Calculated properties

| compound | system | functional | remark | shortest bond length between an Cl atom of the adsorbate and an Ru atom of the surface [Å] |
|---|---|---|---|---|
| SiMe2Cl2 adsorbed on Ru(0001), with a quarter layer of O in hcp hollows (2×2) | non-dissociative adsorption, θ = 0.99 nm⁻² | rev-vdW-DF2 | at best metastable, as a reacted form is lower in r2SCAN+rVV10 | 2.57 |
| Si₂Cl₆ adsorbate on a clean RuAl(110) substrate | non-dissociative adsorption, θ = 1.00 nm⁻² | rev-vdW-DF2 | at best metastable, as a reacted form is lower in r2SCAN+rVV10 | 2.56 |